CrMn4Co3 [P4/mmm, No. 123] by r²SCAN -> average partial charge on chromium by Bader partitioning 0.23 e, average partial charge on manganese by Bader partitioning 0.31 e, average partial charge on cobalt by Bader partitioning -0.49 e
Cr2Mn4Zn3C3 [C2/c, No. 15] by r²SCAN -> mean Bader atomic volume of chromium 10.1 Å³, mean Bader atomic volume of manganese 10.3 Å³, mean Bader atomic volume of zinc 15.5 Å³, mean Bader atomic volume of carbon 9.6 Å³